DFT results

According to HSE06 on r2SCAN geometries, a Ga atom (bonded to 4 O; 3.96 Å from the defect) at interstitial H (charge -1; as a hydroxyl; nearest metals Ga at 2.4 Å, Ga at 2.4 Å, Ga at 2.6 Å, Ga at 2.9 Å and Ga at 3.0 Å) in amorphous oxide of Ga and Zn in the atomic ratio 2:1 (remark: such values missed their lab check; a learned potential made the glass; metals trap two of the electrons; includes a lasting rearrangement of the glass) has a ⁷¹Ga QCC (C_Q) of 8.9 MHz. At the LAK on r2SCAN geometries level, a Ga atom (bonded to 4 O; 3.04 Å from the defect) at interstitial H (charge -1; as H on metal; nearest metals Ga at 1.5 Å, Ga at 2.5 Å, Ga at 2.8 Å, Ga at 3.0 Å and Ga at 3.2 Å) in non-crystalline Ga2O3 (remark: such values missed their lab check; a learned potential made the glass; usually not the lowest form at this charge; includes a lasting rearrangement of the glass) shows a ⁷¹Ga QCC (C_Q) of -7.2 MHz. According to HSE06 on r2SCAN geometries, a Ga atom (bonded to 5 O; 3.71 Å from the defect) at interstitial H (charge -1; as H on metal; nearest metals Ga at 1.7 Å, In at 1.8 Å, Ga at 2.3 Å, In at 2.8 Å and Ga at 3.6 Å) in amorphous oxide of In and Ga in the atomic ratio 1:5 (remark: such values missed their lab check; a learned potential made the glass; usually not the lowest form at this charge) has a ⁷¹Ga QCC (C_Q) of 20.2 MHz. According to LAK on r2SCAN geometries, a Ga atom (bonded to 5 O; 2.33 Å from the defect) at interstitial H (charge -1; as a hydroxyl; nearest metals Zn at 2.3 Å, Ga at 2.3 Å, In at 2.5 Å, Ga at 2.8 Å and Ga at 3.0 Å) in amorphous InGaZnO_x (In/Ga/Zn molar ratio 1/4/1) (remark: such values missed their lab check; a learned potential made the glass; metals trap two of the electrons, and in HSE06 such forms are almost never as stable as charge +1) has a ⁷¹Ga QCC (C_Q) of 23.0 MHz.